BaNb(PO4)2 [#12]; DFT (r2SCAN); mean local plus induced spin moment per Nb atom: 1 μB
Cs2CoBr2F2 [#12]; r2SCAN+U+rVV10; mean local plus induced spin moment per Co atom: 3 μB
KZnMnBr5 [#15]; r2SCAN+U+rVV10; mean local plus induced spin moment per Mn atom: 5 μB
Fr2MoOCl5 [#107]; r2SCAN+U+rVV10; mean local plus induced spin moment per Mo atom: 1 μB
Zr6FeSb2 [#189]; DFT (r2SCAN); mean local plus induced spin moment per Fe atom: 1.84 μB
GdHI2 [#194]; r2SCAN+rVV10; mean local plus induced spin moment per Gd atom: 7 μB
RbAg2FeF8 [#2]; r2SCAN+U; mean local plus induced spin moment per Ag atom: 1 μB; mean local plus induced spin moment per Fe atom: 5 μB
TbCoSi [#129]; DFT (r2SCAN); mean local plus induced spin moment per Co atom: 0.64 μB
MgVIr2 [#123]; DFT (r2SCAN); mean local plus induced spin moment per V atom: 0.68 μB
Ag2RuBr4F2 [#12]; r2SCAN+rVV10; mean local plus induced spin moment per Ru atom: 2 μB
MgFeScO4 [Imma]; r2SCAN+U; mean local plus induced spin moment per Fe atom: 5 μB
BaTiF5 [#15]; r2SCAN+U; mean local plus induced spin moment per Ti atom: 1 μB
Eu2H3Cl [P-3m1]; r2SCAN+U; mean local plus induced spin moment per Eu atom: 6.99 μB
ZnMnSnO4 [#91]; r2SCAN+U; mean local plus induced spin moment per Mn atom: 5 μB
RbGdMgTe3 [Cmcm]; r2SCAN+rVV10; mean local plus induced spin moment per Gd atom: 7 μB
GdTa3O9 [#11]; DFT (r2SCAN); mean local plus induced spin moment per Gd atom: 7 μB
La2ScTiO6 [#14]; r2SCAN+U; mean local plus induced spin moment per Ti atom: 1 μB
GdRhTe [#216]; DFT (r2SCAN); mean local plus induced spin moment per Gd atom: 7 μB
Sr3ZrV2O9 [#5]; r2SCAN+U; mean local plus induced spin moment per V atom: 1 μB
Bi2MnF12 [#1]; r2SCAN+U; mean local plus induced spin moment per Mn atom: 3 μB
KCu2H3P2O8F2 [#12]; r2SCAN+U; mean local plus induced spin moment per Cu atom: 1 μB
Na6OsO6 [#148]; DFT (r2SCAN); mean local plus induced spin moment per Os atom: 2 μB
MnSbS2Cl [#62]; DFT (r2SCAN); mean local plus induced spin moment per Mn atom: 4.94 μB
Zn3MnO4 [Pmn21]; r2SCAN+U; mean local plus induced spin moment per Mn atom: 5 μB
TlAg2PdBr8 [#10]; DFT (r2SCAN); mean local plus induced spin moment per Pd atom: 0.98 μB
RbFePaO5 [#15]; r2SCAN+U; mean local plus induced spin moment per Fe atom: 4 μB
LaCoZn2 [#63]; DFT (r2SCAN); mean local plus induced spin moment per Co atom: 0.90 μB
AgZn2WO6 [C2/m]; DFT (r2SCAN); mean local plus induced spin moment per Ag atom: 1 μB
GdMnO3 [Pnma]; r2SCAN+U; mean local plus induced spin moment per Gd atom: 7 μB; mean local plus induced spin moment per Mn atom: 4 μB
SrMnO(BO3) [#62]; r2SCAN+U; mean local plus induced spin moment per Mn atom: 4 μB
Co2Sc2O7 [#88]; r2SCAN+U; mean local plus induced spin moment per Co atom: 1 μB
Sr2MgOsO6 [#87]; DFT (r2SCAN); mean local plus induced spin moment per Os atom: 1.98 μB